First-principles data

| Compound | Space group | Case | Functional | Remark | Result |
|---|---|---|---|---|---|
| nickel gold cadmium germanide (Ni2Au2CdGe) | P-6m2 | on the lattice of Ni2Cu2CdGe | DFT (PBE) | - | density of states within about 0.2 eV of the Fermi level 0.498 states/eV per atom |
| tantalum vanadium selenide (Ta3VSe8) | - | two-dimensional (2D) nanosheet | DFT (r2SCAN) | doubtful: it includes the strain energy of another functional's geometry | formation energy -0.9 eV per atom |